DFT results

At the DFT (PBEsol) level, TiTaWAl$_5$ (P4/mmm, No. 123) shows a softest optical mode frequency at q = 0 (negative if unstable) of 119.5 cm-1.